Compound	Case	Theory	Remark	Result
dried amorphous SiO2, with strained, exposed Si and 1.4 free OH per nm²	reaction O-H* + InMe3 → O-InMe2* + CH4 (first ligand exchange), A_cell = 1.45 nm²	r2SCAN+rVV10	may bind too strongly, as part of the slab is held; one patch of a glass that a learned potential made	zero-point correction to the barrier height measured from the adsorbed reactants -0.10 eV; change in zero-point energy upon adsorption, before any reaction 0.04 eV
Cl-terminated Ge(110)	reaction GeCl2(g) + Cl* → GeCl3* (insertion in a surface bond) at a surface Ge atom, in-plane supercell area 1.36 nm²	r2SCAN+rVV10	includes the strain of a crowded layer	ΔZPE‡ (transition state minus adsorbed state) 0.01 eV; ZPE correction to the transition state energy, referenced to the separated reactants 0.02 eV; ZPE(adsorbed state before reaction) − ZPE(separated reactants) 0.01 eV; zero-point vibrational contribution to the energy of reaction, with the separated reactants as the zero of energy and the product as the final state 0.04 eV